DFT results

## amorphous SiO2 surface bearing 4.1 OH groups per nm², reaction O-H* + O-TiBr3* → (O)2TiBr2* + HBr (later ligand exchange; following O-H* + TiBr4 → O-TiBr3* + HBr; the grafted Ti is bonded to one O and one OH of the surface), surface supercell of 1.45 nm²
transition-state theory on r2SCAN+rVV10 results
remark: this method missed its lab check on barriers; one patch of a glass that a learned potential made
log10 k (k in s⁻¹) at 100 °C: 5.0
log10 k (k in s⁻¹) at 200 °C: 6.5
log10 k (k in s⁻¹) at 300 °C: 7.4
log10 k (k in s⁻¹) at 400 °C: 8.1

## clean rutile-type SnO2(110), etch step *OH + *OH → *O + H2O(g) (H2O forming from OH and a neighbouring OH; once the site has reacted with 2 HF), in-plane cell area of 1.29 nm²
transition-state theory on RPBE//r2SCAN+rVV10 results
remark: not checked against measurements; sensitive to the slab's thickness; the initial surface may have a lower form; the products lie above the transition state
log₁₀ k at 25 °C (barrier crossing, k in s⁻¹): -19.6
log₁₀ k at 250 °C (barrier crossing, k in s⁻¹): -5.4
log₁₀ k at 600 °C (barrier crossing, k in s⁻¹): 2.2

## clean Cu(111), reaction CCTBA → CO* + C11H10Co2O5* (dissociative adsorption), surface supercell of 0.88 nm²
transition-state theory on rev-vdW-DF2//r2SCAN+rVV10 results
remark: r2SCAN+rVV10 missed its lab check on barriers
log10(k/s⁻¹) from the adsorbed state at 100 °C: 9.9
log10(k/s⁻¹) from the adsorbed state at 200 °C: 10.5
log10(k/s⁻¹) from the adsorbed state at 300 °C: 10.9
log10(k/s⁻¹) from the adsorbed state at 400 °C: 11.2

## Si0.25Ge0.75(001) 2×1 surface with spectator H adatoms away from the reaction site, reaction Cl* + H* → HCl(g) (recombinative desorption) at neighbouring atoms of two dimers in one row (Si-Cl and Si-H), surface supercell of 2.51 nm²
transition-state theory on HSE06-D3(BJ)//r2SCAN+rVV10 results
remark: r2SCAN+rVV10 missed its lab check on barriers; a lower path may exist; one random arrangement of the alloy; the products lie above the transition state
log10 k (k in s⁻¹) at 300 °C: -12.1
log10 k (k in s⁻¹) at 400 °C: -8.2
log10 k (k in s⁻¹) at 500 °C: -5.3